Calculated properties

With r2SCAN+rVV10, we obtain for a freestanding ZrO2 membrane with (001) faces and 6 cation layers, derived from the monoclinic P21/c polymorph (2×1 cell, bare, doped with 2 In for Zr and 1 O vacancy per 54 Å² cell, dopants in the second cation layer) (remark: not checked against measurements) an average effective coordination number (ECN) of indium atoms of 5.3, an average In–ligand distance in the first coordination shell of 2.165 Å, an average Bader charge on the indium atoms of 1.96 e, a d_min(In–In) of 5.08 Å, a closest In-to-O-vacancy distance of 2.13 Å and an average bond vector change in regions remote from the dopants of 0.02 Å. Calculations on a substrate-free film of 7 cation layers cut parallel to (0001) from a wurtzite-type AlN crystal (P63mc) (2×2 cell, with 3 × (OH⁻ added on the positive face and H⁺ added on the negative face), doped with 1 In for Al per 33 Å² cell, dopants in the outermost cation layer at the polarization's negative face) with r2SCAN+rVV10 (remark: not checked against measurements) yield an average effective coordination number (ECN) of indium atoms of 4.0, an average In–ligand distance in the first coordination shell of 2.071 Å, an average Bader charge on the indium atoms of 1.55 e and an average bond vector change in regions remote from the dopants of 0.00 Å.